First-principles data

compound & space group & functional & result \\
\hline
Mg2HgZnSe2S2 & C2 & GGA-PBEsol & hole eff. mass (directional harmonic avg.) 0.416 mₑ; arithmetic mean of the Voigt and Reuss shear moduli 18.78 GPa; Young's modulus (Voigt–Reuss–Hill average) 50.80 GPa; highest Γ-point phonon frequency of the simulation cell 344.3 cm^-1; mixing energy relative to Mg2HgZnSe4 and Mg2HgZnS4 in the I-42m structure 3.404 meV/atom; Poisson's ratio νH in the Hill approximation 0.352 \\
monoclinic K2SnBr4 & C2/m & GGA-PBEsol & hole eff. mass (directional harmonic avg.) 0.924 mₑ; arithmetic mean of the Voigt and Reuss shear moduli 7.14 GPa; Young's modulus (Voigt–Reuss–Hill average) 18.23 GPa; Poisson's ratio νH in the Hill approximation 0.276; aggregate compressional wave velocity VP 2.541 km s⁻¹ \\